First-principles data

| Compound | Symmetry | Case | Functional | Volume [A^3/atom] |
|---|---|---|---|---|
| Ni3Cu3InBi | Pm | - | DFT (LDA) | 13 |
| HfMoO5 | Cm | Cm order with 71% unlike pairs | DFT-PBEsol | 14 |